HfSiO₄ (I4₁/amd), missing O atom, spin-polarized, total moment 0 μB at charge state 0 and 1 μB at charge state -1
functional: r²SCAN
remark: one charge is never the lowest (negative U); this method missed its lab check
(0/-) defect level above the top of the valence band: 5.51 eV
(0/-) defect level below the bottom of the conduction band: 0.49 eV

CH₃CCH₂ on Al/Ir-terminated IrAl(110)
functional: rev-vdW-DF2
shortest C-Ir distance (adsorbate C, surface Ir): 2.08 Å
length of the longest C-H bond within the adsorbed species: 1.11 Å
largest C-C bond length inside the adsorbate: 1.52 Å

zinc-blende Si₀.₅Ge₀.₅ (F4̄3m), interstitial F, an ordered alloy, charge 0, spin 1/2, about Cs symmetry, nucleus: Si with 4 Ge at 2.40 to 2.41 Å, 5.99 Å from the atom with the most spin, mean of 6 alike
functional: PBEsol on HSE06 geometries
remark: this charge is never the stable one; the isotropic part lacks core polarization
isotropic hyperfine constant a(²⁹Si): -11.5 MHz
²⁹Si dipolar hyperfine coupling T (A∥ = a_iso + 2T): -0.46 MHz

dissociation of adsorbed Ru(C₆H₆) into adsorbed Ru and adsorbed C₆H₆ on the Al-terminated RuAl(100) surface
functional: rev-vdW-DF2
remark: this method missed its lab check; only an estimate, as no saddle converged
activation energy (Ea) relative to the adsorbed reactant state: 2.10 eV